First-principles data

## LaMnAs in P4/nmm, (100) facet, 6.0 Å thick
GGA-PBEsol results
net magnetization: 0.4 μ_B/atom

## Co, (111)-cut slab, thickness ≈ 10 Å, Cu substituted for the outermost Co
GGA-PBEsol results
net magnetization: 1.0 μ_B/atom

## VSe in P63/mmc
HSE03 results
remark: not the ground state
net magnetization: 1.5 μ_B/atom

## NiPt in R-3m
DFT-LDA results
net magnetization: 0.5 μ_B/atom
experiment: NiPt (disordered, Fm-3m): saturation moment per atom 0.25 μB (disordered, vibrating sample magnetometer)

## CrCl3, 2D form
HSEsol results
net magnetization: 0.8 μ_B/atom

## LaMnRuSi2 in I-4m2
WC results
net magnetization: 0.5 μ_B/atom

## Fe5PtNi4 in P4/mmm, (110) surface, 5.4 Å film
GGA-PBEsol results
net magnetization: 1.7 μ_B/atom

## V2SnMoO8 in Immm
LAK results
net magnetization: 0.3 μ_B/atom

## rutile VO2
DFT-LDA results
net magnetization: 0.3 μ_B/atom

## CoSnO3 in R-3
PBE+rVV10L results
net magnetization: 0.6 μ_B/atom

## VCo2Si in Fm-3m, (110) surface, 4.0 Å film
GGA-PBE results
net magnetization: 0.2 μ_B/atom

## Ir5CoAl6 in Cmmm, (010) facet, 19.1 Å thick
GGA-PBE results
net magnetization: 0.0 μ_B/atom